DFT results

Zn3Mg3Se4Te2 [#156], cell parameters taken from Mg3Cd3Se4Te2; AM05; hole effective mass m_h* harmonically averaged over directions 0.467 m_e